With DFT (r2SCAN), we obtain for dissolved Cu in ruthenium monosilicide (RuSi) [Pm3̄m] (chemical potentials bounded by the elemental phases or spontaneous vacancy formation, competing compounds not considered) (remark: this method missed its lab check; may not be converged with the cell's size; this route is in doubt) an activation energy for Si-vacancy-mediated diffusion at equilibrium under Ru-rich conditions, referenced to the most stable site of 2.57 eV and an equilibrium activation energy for diffusion by the Si vacancy mechanism, relative to its most stable site (Si-rich limit) of 2.84 eV.
With optB86b-vdW on r2SCAN geometries, we obtain for dissolved Ga in iridium monosilicide (IrSi) [Pnma] (chemical potentials bounded by the elemental phases or spontaneous vacancy formation, competing compounds not considered) (remark: the same calculation in r2SCAN missed its lab check) an activation energy for Si-vacancy-mediated diffusion at equilibrium under Ir-rich conditions, referenced to the most stable site of 3.18 eV and an equilibrium activation energy for diffusion by the Si vacancy mechanism, relative to its most stable site (Si-rich limit) of 5.56 eV.
Calculations on dissolved K in molybdenum disilicide (MoSi₂) [I4/mmm] (chemical potentials bounded by the elemental phases or spontaneous vacancy formation, competing compounds not considered) with RPBE on r2SCAN geometries (remark: the same calculation in r2SCAN missed its lab check; may not be converged with the cell's size; this route is in doubt) yield an activation energy for Si-vacancy-mediated diffusion at equilibrium under Mo-rich conditions, referenced to the most stable site of 1.73 eV and an equilibrium activation energy for diffusion by the Si vacancy mechanism, relative to its most stable site (Si-rich limit) of 2.42 eV.
Calculations on dissolved Cd in niobium disilicide (NbSi₂) [P6₂22] (chemical potentials bounded by the elemental phases or spontaneous vacancy formation, competing compounds not considered) with PBEsol on r2SCAN geometries (remark: the same calculation in r2SCAN missed its lab check) yield an activation energy for Si-vacancy-mediated diffusion at equilibrium under Nb-rich conditions, referenced to the most stable site of 2.52 eV and an equilibrium activation energy for diffusion by the Si vacancy mechanism, relative to its most stable site (Si-rich limit) of 3.51 eV.
With optB86b-vdW on r2SCAN geometries, we obtain for dissolved Ca in TaSi2 [P6222] (rich limits set by the pure elements or spontaneous vacancies, ignoring other compounds) (remark: the same calculation in r2SCAN missed its lab check) an activation energy for Si-vacancy-mediated diffusion at equilibrium under Ta-rich conditions, referenced to the most stable site of 1.98 eV and an equilibrium activation energy for diffusion by the Si vacancy mechanism, relative to its most stable site (Si-rich limit) of 4.70 eV.
With RPBE on r2SCAN geometries, we obtain for dissolved K in tungsten disilicide (WSi₂) [I4/mmm] (chemical potentials bounded by the elemental phases or spontaneous vacancy formation, competing compounds not considered) (remark: the same calculation in r2SCAN missed its lab check; may not be converged with the cell's size; this route is in doubt) an activation energy for Si-vacancy-mediated diffusion at equilibrium under W-rich conditions, referenced to the most stable site of 1.65 eV and an equilibrium activation energy for diffusion by the Si vacancy mechanism, relative to its most stable site (Si-rich limit) of 2.24 eV.